Sr2CdI6 in P-31m; r²SCAN + SOC; valence spin splitting: 0.00 meV; valence spin splitting coefficient α: 0.00 eV Å; conduction spin splitting: 0.00 meV; conduction spin splitting coefficient α: 0.00 eV Å
LaBS3 in #11; r²SCAN + SOC; valence spin splitting: 0.00 meV; valence spin splitting coefficient α: 0.00 eV Å; conduction spin splitting: 0.00 meV; conduction spin splitting coefficient α: 0.00 eV Å
Tl6Se2S in #12; r²SCAN + SOC; valence spin splitting: 0.00 meV; valence spin splitting coefficient α: 0.00 eV Å; conduction spin splitting: 0.00 meV; conduction spin splitting coefficient α: 0.00 eV Å
epsilon-diindium trisulfide; r²SCAN + SOC; valence spin splitting: 0.00 meV; valence spin splitting coefficient α: 0.00 eV Å; conduction spin splitting: 0.00 meV; conduction spin splitting coefficient α: 0.00 eV Å
C7H8O9PbS in #2; r²SCAN + SOC; valence spin splitting: 0.00 meV; valence spin splitting coefficient α: 0.00 eV Å; conduction spin splitting: 0.00 meV; conduction spin splitting coefficient α: 0.00 eV Å
CsGeClF2 in #11; r²SCAN + SOC; valence spin splitting: 0.00 meV; valence spin splitting coefficient α: 0.00 eV Å; conduction spin splitting: 0.00 meV; conduction spin splitting coefficient α: 0.00 eV Å
LiBiGe3Te5 in #160; r²SCAN + SOC; valence spin splitting: 160 meV; conduction spin splitting: 0.00 meV; conduction spin splitting coefficient α: 0.22 eV Å
C12H18BrN4O3Re in P-1; r²SCAN + SOC; valence spin splitting: 0.00 meV; valence spin splitting coefficient α: 0.00 eV Å; conduction spin splitting: 0.00 meV; conduction spin splitting coefficient α: 0.00 eV Å
C12H16O2 in P21/c; r²SCAN + SOC; valence spin splitting: 0.00 meV; valence spin splitting coefficient α: 0.00 eV Å; conduction spin splitting: 0.00 meV; conduction spin splitting coefficient α: 0.00 eV Å
C7H13NO2 in #2; r²SCAN + SOC; valence spin splitting: 0.00 meV; valence spin splitting coefficient α: 0.00 eV Å; conduction spin splitting: 0.00 meV; conduction spin splitting coefficient α: 0.00 eV Å
thallium cadmium chloride (TlCd3Cl7) in #12; r²SCAN + SOC; valence spin splitting: 0.00 meV; valence spin splitting coefficient α: 0.00 eV Å; conduction spin splitting: 0.00 meV; conduction spin splitting coefficient α: 0.00 eV Å
CdIn2I2Cl2 in #12; r²SCAN + SOC; valence spin splitting: 0.00 meV; valence spin splitting coefficient α: 0.00 eV Å; conduction spin splitting: 0.00 meV; conduction spin splitting coefficient α: 0.00 eV Å